DFT results

With PBEsol, we obtain for V2Mn in I4/mmm a density of states within about 0.2 eV of the Fermi level of 0.479 states/eV per atom and a mean Fermi velocity of 5.270 10⁵ m/s.
Calculations on Ni6IrPt in P4/mmm, no. 123 with SevenNet-l3i5 (machine-learned potential) yield an elastic constant C44 of 113.0 GPa, a Poisson's ratio (Hill average) of 0.351, a longitudinal speed of sound in a polycrystal of 5.261 km/s, a transverse speed of sound in a polycrystal of 2.523 km/s and an elastic Debye temperature of 370.3 K.